First-principles data

A 2D sheet of NbS2 was studied in DFT (LDA), where its calculated electronic band gap equals 0.00 eV.